Simulation summary

TiP3O9 (Cc); DFT-r2SCAN; bulk modulus K 51 GPa
AsPO5 (P212121); r²SCAN+rVV10; bulk modulus K 120 GPa
sodium tantalum nitride NaTaN2 (Fd-3m, no. 227); DFT-r2SCAN; bulk modulus K 183 GPa
strontium yttrium oxide SrY2O4 (Cmcm, no. 63); DFT-r2SCAN; bulk modulus K 128 GPa
tin vanadium oxide SnV4O12 (C2, no. 5); DFT-r2SCAN; bulk modulus K 45 GPa
hafnium aluminum oxide Hf3AlO (Cmcm, no. 63); DFT-r2SCAN; bulk modulus K 159 GPa
Sr-Mg-Sn compound SrMgSn (Pnma, no. 62); DFT-r2SCAN; bulk modulus K 40 GPa
ordered CuAlTe1.5Se0.5 (C2, no. 5); DFT-r2SCAN; bulk modulus K 59 GPa
Mg-Zr-Ag compound MgZr2Ag (P4mm, no. 99); DFT-r2SCAN; bulk modulus K 78 GPa
bismuth scandium telluride BiSc3Te2 (Cmcm, no. 63); r²SCAN+rVV10; bulk modulus K 68 GPa
Mn-Pd-Zn compound MnPd6Zn5 (Cmmm, no. 65); DFT-r2SCAN; bulk modulus K 156 GPa
calcium platinum phosphide CaPtP (P63/mmc, no. 194); r²SCAN+rVV10; bulk modulus K 104 GPa
Pd2GaTe (P21/c); DFT-r2SCAN; bulk modulus K 95 GPa
Zn2GeS4 (I-4, no. 82); DFT-r2SCAN; bulk modulus K 51 GPa
MgCo4Zn (F-43m); DFT-r2SCAN; bulk modulus K 141 GPa
Ti5CuGa3 (P63/mcm); DFT-r2SCAN; bulk modulus K 124 GPa